Computed values

| compound | symmetry | case | theory | remark | result |
|---|---|---|---|---|---|
| amorphous SiO2 with 4.1 OH per nm² | - | band of the N-C stretch of CH3 bonded to N (mixed with the N-C stretch of CH2 bonded to C and N; the higher in wavenumber of 2 such; one mode per cell) at the reacting site before the step O-H* + O-Hf(NEtMe)3* → (O)2Hf(NEtMe)2* + HNEtMe (earlier: Hf(NEtMe)4 binds at O-H and loses NEtMe as HNEtMe), 1.5 nm² cell | r2SCAN+rVV10 | such values missed their lab check in r2SCAN+rVV10; one small patch, and a learned potential made the glass | harmonic wavenumber 1132 1/cm |
| one Ti atom on free-standing pristine monolayer 1H-WSe2, at 4% biaxial tension | - | adatom at its adsorption site, supercell with 81 sheet atoms | HSE06+rVV10 on r2SCAN+rVV10 geometries | the spin state depends on the k-mesh | E_HOMO − E_vac (atom side) -3.94 eV; E_LUMO vs. vacuum level on the side with the atom -3.64 eV |
| cubic trimolybdenum silicide | Pm-3n | substitutional Ni on the Si site | r²SCAN | not checked against measurements | solution energy of Ni relative to bulk Ni and bulk Si 1.24 eV |
| 4H-silicon carbide | - | substitutional Rh on the Si site, 4H polytype, charge -2, spin 3/2, on the hexagonal site of Si, about C3v symmetry, nucleus: C with 4 Si at 1.86 to 1.91 Å, 4.77 Å from the atom with the most spin, mean of 9 alike | PBEsol on HSE06 geometries | - | ¹³C Fermi contact term a 7.00 MHz; anisotropic ¹³C HFC A_aniso (A∥ = A_iso + 2A_aniso) 0.82 MHz; ∫(ρ↑ − ρ↓) dV over the atom's Voronoi cell 0.024 electrons |
| HfB2 | P6/mmm | C migration by the interstitial mechanism, in the fastest direction, within the (001) plane | r2SCAN + harmonic transition-state theory | not checked against measurements; most of the impurity would be trapped at vacancies, so a measured diffusivity would be lower | base-10 logarithm of the diffusivity D (m²/s) at 100 °C -24.2; base-10 logarithm of the diffusivity D (m²/s) at 400 °C -16.2; base-10 logarithm of the diffusivity D (m²/s) at 800 °C -12.5; Arrhenius activation energy E_a of diffusion at 400 °C 1.33 eV; log₁₀ of the diffusivity prefactor in m²/s at 400 °C -6.3 |
| silyl-transfer reaction BBr3 + SiHCl3 → BBr2SiCl3 + HBr in the gas phase | - | - | r2SCAN-D4//ωB97X-D3(BJ) | not checked against measurements | enthalpy change of the reaction at 298 K 73.1 kJ/mol |
| amorphous In-Zn mixed oxide with a molar In-to-Zn ratio of 1:1 | - | O atom (bonded to 3 In and 1 Zn at 1.97 to 2.32 Å), defect-free quenched configuration #6 | r²SCAN | such values missed their lab check; a learned potential made the glass | C_Q(¹⁷O) 2.49 MHz; EFG tensor asymmetry 0.59 |
| diamond cubic Si | Fd-3m | Ge on Si's site next to S on Si's site, net spin 0 μB at charge +2 and 1 μB at charge +1 | HISS | such values missed their lab check | vertical transition energy for radiative electron capture, initial charge state +2 0.58 eV; vertical optical transition energy for electron ionization at q = +1 0.98 eV; photon energy of vertical emission on hole capture at charge +1, if radiative 0.43 eV; vertical valence-band-to-defect transition energy, initial charge +2 0.84 eV |